First-principles data

HfSi (space group Cmcm, No. 63)
functional: r²SCAN+SOC
ΔEf: -0.86 eV atom⁻¹
experiment: HfSi (Pnma): formation enthalpy -34 kcal/mol, or -0.737 eV/atom (298 K, listed as formation energy)

AlScIrPt (space group F-43m, No. 216)
functional: r²SCAN
ΔEf: -1.09 eV atom⁻¹